Calculated properties

r2SCAN+D3(BJ) run on triclinic Zr2Sn3S3Se7 (P1), neutral selenium vacancy (site 4 of 7), supercell of 30 atoms finished: average outward relaxation of the first-neighbor shell around the defect = 0.167 Å, largest host-atom relaxation distance = 0.417 Å